* LaBi2Cu2O4Te2 in I4/mmm: r2SCAN+rVV10 plasma frequency 2.51 eV, rms Fermi velocity 5.00 ×10⁵ m/s, resistivity times mean free path 40.8 ×10⁻¹⁶ Ω m², lowest plasma frequency 0.39 eV, highest plasma frequency 3.07 eV, resistivity times mean free path along best axis 27.5 ×10⁻¹⁶ Ω m²
* ZrTi₅N₆ in C2/m: r2SCAN elastic constant (C11) 523 GPa, elastic constant (C12) 155 GPa, elastic constant (C13) 181 GPa, elastic constant (C22) 515 GPa, elastic constant (C23) 174 GPa, elastic constant (C33) 502 GPa
* cuprosklodowskite (CuU₂Si₂O₁₀(OH)₂·6H₂O): HSE06 sizes of the largest moments within atomic spheres (Cu) 0.79 μB
* Ba₃GaAs₃ in Pnma: r2SCAN+rVV10 gap slope with pressure -23.6 meV/GPa, theoretical gap slope with log volume 0.97 eV, theoretical least direct gap slope with log volume 0.66 eV, hydrostatic bulk modulus 41.2 GPa
* La₃Rh₇Ge₂ in R3̄m: r2SCAN interband ε2 (0.5 eV) 71, interband ε2 (0.75 eV) 63, interband ε2 (1 eV) 47, interband ε2 (1.25 eV) 43, interband ε2 (1.5 eV) 37, interband ε2 (2 eV) 24
* NaGaOSe in Pmc21: r2SCAN electron mass (along a) 0.19 m_e, electron mass (along b) 0.32 m_e, electron mass (along c) 0.34 m_e
* Rb3K2TlI6 in C2/m: r2SCAN+rVV10 mean Bader basin volume (Rb) 30.4 Å³, mean Bader basin volume (K) 23.2 Å³, mean Bader basin volume (Tl) 34.8 Å³, mean Bader basin volume (I) 61.7 Å³
* Zr₄Ga₂CN in P3̄m1: r2SCAN interband ε2 (0.5 eV) 29, interband ε2 (0.75 eV) 29, interband ε2 (1 eV) 30, interband ε2 (1.25 eV) 25, interband ε2 (1.5 eV) 23, interband ε2 (2 eV) 21